Calculated properties

Ge(100)-p(2×2) with tilted dimers and no adsorbates, reaction Hf(NMe2)3* → Hf(NMe2)2* + NMe2* (further dissociation; following Hf(NMe2)4 → Hf(NMe2)3* + NMe2*; the grafted Hf is bonded to three Ge of the surface), 1.28 nm² cell by r2SCAN+rVV10 -> N-Ge distance at the transition state (a bond that the reaction forms) 2.00 Å, Hf-N distance at the transition state (a bond that the reaction breaks) 3.20 Å, lower bound on the transition state's imaginary frequency 69 cm-1